DFT (r2SCAN) gives a neutral missing W atom (VW) (next to 6 Se) in W2SSe3 (space group P3m1, trigonal) (24-atom host supercell) (remark: doubtful: the moment doesn't fit the electron count, so bands are partly filled on this k-mesh) a total spin moment per cell of 0.753 μ_B and a maximum atom-resolved spin moment of 0.168 μ_B.
DFT (PBE) gives Bi substituting for Ge in ZnIn2GeO6 (space group R-3) (1 in 4) (remark: doubtful) a total spin moment per cell of 0.481 μ_B and a maximum atom-resolved spin moment of 0.086 μ_B.
rev-vdW-DF2 gives Se substituting for Cl (SeCl) (next to 2 Zn) in magnesium zinc chloride MgZnCl4 (space group P-4m2, tetragonal) (doped with 6.25% selenium) a total spin moment per cell of 0.999 μ_B and a maximum atom-resolved spin moment of 0.516 μ_B.
DFT (r2SCAN) gives a neutral P vacancy in Al4PAs3 (space group Pmm2) (32-atom cell) a total spin moment per cell of 0.999 μ_B and a maximum atom-resolved spin moment of 0.095 μ_B.